Computed values

hydroxylated (0001) surface of wurtzite ZnO with 5.6 bridging OH groups per nm², surface Zn atom (bonded to 4 O; 1.3 Å below the adsorbate-free surface's top heavy atom; one of 2 alike) beside reacted iPrOH (split into C3H7O (on Zn) and H (on O)), surface coverage 0.92 nm⁻²
functional: r2SCAN ΔSCF on r2SCAN+rVV10 geometries
remark: the slab has an unscreened polarization field; the slab's own field lowers the top's lines by roughly 0.2 eV against the substrate's; other products may be lower
Zn 2p3/2 BE shift from the substrate signal: 0.64 eV
initial-state contribution to the Zn 2p3/2 core-level shift relative to the substrate peak: 0.44 eV

HfSiO4 (I41/amd), La on Hf's site next to interstitial H, charge +2, spin 1, about C1 symmetry, nucleus: Hf with 8 O at 2.03 to 2.30 Å, 2.09 Å from the atom with the most spin
functional: PBEsol on HSE06 geometries
remark: the defect's images may have set the spin's place
Voronoi atomic spin population ρ: -0.009 electrons

ScBr₃ + SiF₄ → ScBr₂F + SiBrF₃ (gas-phase ligand exchange)
functional: PW6B95-D3(BJ)//ωB97X-D3(BJ)
remark: not checked against measurements
enthalpy of reaction at 298 K: 47.1 kJ mol⁻¹

indium gallium oxide (amorphous, 1 In per 1 Ga), O atom (bonded to 1 In and 2 Ga; 2.95 Å from the defect) at an O vacancy holding two H (charge +2; as one H on metal and a hydroxyl; the missing O was bonded to 3 Ga; nearest metals Ga at 1.9 Å, Ga at 2.0 Å, Ga at 2.4 Å, In at 3.3 Å and Ga at 3.3 Å)
functional: LAK on r2SCAN geometries
remark: such values missed their lab check; a learned potential made the glass
¹⁷O C_Q: 5.36 MHz